Calculated properties

NiRh2Sb3 (nickel rhodium antimonide) (space group P6_3/mmc, no. 194)
functional: r²SCAN+rVV10
magnetic moment: 0.0 μB per atom

Y4MnFe2AlO12 (space group P21/c)
functional: r2SCAN
density ρ: 5.59 g/cm³
E_hull (compound itself excluded from the hull): 19 meV per atom
cohesive energy: 6.39 eV atom⁻¹

MnRhAl2 intermetallic (space group I4/mmm, no. 139)
functional: PBEsol
density ρ: 6.72 g/cm³
density of states at the Fermi energy: 0.58 per eV per atom

wurtzite beryllium sulfide
functional: r2SCAN
density ρ: 2.36 g/cm³
E_hull (compound itself excluded from the hull): 8 meV per atom
cohesive energy: 4.59 eV atom⁻¹
observed: BeS (F-43m): cohesive energy 199.7 kcal/mol; BeS (ZnS type, F-43m): density 2.36 g/cm³